Task: estimate the rMS-RPBEl result for Al4Ti2Y(100) (I4/mmm, No. 139) (film 10.3 angstroms in thickness).
Answer: work function φ 4.27 eV

Task: estimate the DFT-HSE06 result for Mo3Hf2Ge4(100) (P21/c, No. 14) (film 12.8 angstroms in thickness).
Answer: work function φ 4.52 eV

Q: What does DFT-PBEsol give for RuTiZr2N4(010) (P21/m, No. 11) (film 8.0 angstroms in thickness)?
A: The work function φ is 3.47 eV.

Task: estimate the DFT-PBEsol result for Zn4Pd5Zr(101) (P4/mmm, No. 123) (film 11.8 angstroms in thickness).
Answer: work function φ 4.30 eV

Task: estimate the DFT-PBEsol result for a thin film exposing the (110) face of NiMoTiHf (~9 Å thick, outermost Ni replaced by Pt).
Answer: work function φ 4.56 eV

Q: What does r²SCAN+D3(BJ) give for a 2D sheet of RhTeBr (P3m1, No. 156) (3 ML) (remark: doubtful)?
A: The work function φ is 3.96 eV.

Task: estimate the HSEsol result for In2Pd4LaMg(11-20) (R-3m, No. 166) (film 11.3 angstroms in thickness).
Answer: work function φ 3.97 eV

Q: What does DFT-r2SCAN give for the (100) surface of Mg2Zn2Al (P4/mbm) (13.2 Å film)?
A: The work function φ is 3.77 eV.

Q: What does DFT (LDA) give for CuNi2Hf(100) (I4/mmm, No. 139) (film 7.5 angstroms in thickness)?
A: The work function φ is 4.45 eV.

Task: estimate the DFT-r2SCAN result for Ga2AgAu2Sc(11-20) (P-3m1, No. 164) (film 6.7 angstroms in thickness).
Answer: work function φ 4.59 eV

Task: estimate the r²SCAN+SOC result for the (010) surface of TaV4Ga3 (Immm) (10.3 Å film).
Answer: work function φ 4.96 eV

Q: What does DFT-PBEsol give for AlPdRhZr(100) (I-4m2, No. 119) (film 4.1 angstroms in thickness)?
A: The work function φ is 3.65 eV.